Simulation summary

With GGA-PBEsol, we obtain for tetragonal Rb2TeCl4Br2 (space group I4/mmm) a mean electron effective mass of 0.48 m_e.

Calculations on triclinic C3H6N8 (space group P-1) ((001) biaxial strain, ε = +2%) with rVV10 (remark: doubtful) yield a mean electron effective mass of 4.70 m_e.